Computed values

With PBEsol ΔSCF on r2SCAN+rVV10 geometries, we obtain for a Si atom (bonded to 3 H and N) of intact adsorbed SiH3(NEt2) on a-Al₂O₃ with OH coverage of 7.2 nm⁻² (adsorbate coverage of 0.90 per nm²) (remark: its lab check passed, but had no case like this; one small patch, and a learned potential made the glass; the surface is metastable, as it has a lower form) a Si 2p3/2 core-level binding energy (CLBE, from the surface's pre-adsorption vacuum level, aligned to one measured peak) of 106.65 eV.

With PBEsol ΔSCF on r2SCAN+rVV10 geometries, we obtain for a surface Si atom (bonded to 3 Si, and to In of the adsorbate; 0.4 Å below the adsorbate-free surface's top heavy atom; one of 2 alike) beside reacted InCl3 (split into In (on Si) and 3 × Cl (on Si)) on clean Si(100)-p(2×2) with buckled dimers (adsorbate coverage of 0.85 per nm²) (remark: its lab check passed, but had no case like this; other products may be lower) a Si 2p3/2 core-level binding energy (CLBE, from the surface's pre-adsorption vacuum level, aligned to one measured peak) of 104.41 eV and a ΔBE(Si 2p3/2) vs. the substrate peak of 0.06 eV.

With HSE06 ΔSCF on r2SCAN+rVV10 geometries, we obtain for a Si atom (in C8H11O2Si; bonded to 2 O and C, and to O of the surface) of the adsorbed product of the step O-H* + SiPh(OMe)3 → O-SiPh(OMe)2* + MeOH on α-cristobalite SiO₂(101) surface with 4.9 single silanol groups per nm² (adsorbate coverage of 0.61 per nm²) (remark: its lab check passed, but had no case like this; the product may have lower forms) a Si 2p3/2 core-level binding energy (CLBE, from the surface's pre-adsorption vacuum level, aligned to one measured peak) of 107.94 eV and a ΔBE(Si 2p3/2) vs. the substrate peak of -0.75 eV.

With RPBE ΔSCF on r2SCAN+rVV10 geometries, we obtain for a surface Si atom (bonded to 4 Ni, and to In of the adsorbate; level with the adsorbate-free surface's top heavy atom; one of 2 alike) beside reacted InMe3 (split into CH3In (on Ni and Si) and 2 × CH3 (on Si)) on clean NiSi(010) surface (indexed in Pnma with b as the shortest axis) (adsorbate coverage of 0.89 per nm²) (remark: its lab check passed, but had no case like this; the thin slab distorts; the surface is metastable, as it has a lower form; other products may be lower) a Si 2p3/2 core-electron binding energy (CEBE) from EF on a scale anchored to one measured line of 99.24 eV and a ΔBE(Si 2p3/2) vs. the substrate peak of -0.43 eV.

With PBEsol ΔSCF on r2SCAN+rVV10 geometries, we obtain for a Si atom (in C2H6NSi; bonded to N, and to 3 Ru of the surface) of reacted SiH3(NMe2) (split into C2H7NSi (on Ru) and 2 × H (on Ru)) on (2×2)-O_hcp/Ru(0001) at θ_O = 0.25 (adsorbate coverage of 0.99 per nm²) (remark: its lab check passed, but had no case like this; other products may be lower) a Si 2p3/2 core-electron binding energy (CEBE) from EF on a scale anchored to one measured line of 99.87 eV.

With PBEsol ΔSCF on r2SCAN+rVV10 geometries, we obtain for a Si atom (in SiH2; bonded to 2 H, and to N of the surface) of the adsorbed product of the step N-SiH3* + H → N-SiH2* + H2 (earlier: SiH3(NiPr2) binds at N-H and loses NiPr2 as HNiPr2) on NH₂- and NH-covered beta-phase Si₃N₄(0001) (6.0 and 6.0 per nm², respectively) (adsorbate coverage of 0.67 per nm²) (remark: its lab check passed, but had no case like this; the product may have lower forms; less sure, as electrons probably drifted into a level that the hole pulls down) a Si 2p3/2 core-level binding energy (CLBE, from the surface's pre-adsorption vacuum level, aligned to one measured peak) of 104.63 eV and a ΔBE(Si 2p3/2) vs. the substrate peak of 0.08 eV.

Calculations on a surface Si atom (bonded to 3 Co and 2 Si, and to F of the adsorbate; 0.1 Å above the adsorbate-free surface's top heavy atom; one of 2 alike) beside reacted SF6 (split into F3S (on Co) and 3 × F (on Si)) on bare CoSi2(111), ending in a Si-Co-Si trilayer (coverage 0.91 per nm²) with PBEsol ΔSCF on r2SCAN+rVV10 geometries (remark: its lab check passed, but had no case like this; other products may be lower) yield a Si 2p3/2 core-electron binding energy (CEBE) from EF on a scale anchored to one measured line of 100.19 eV and a ΔBE(Si 2p3/2) vs. the substrate peak of 0.61 eV.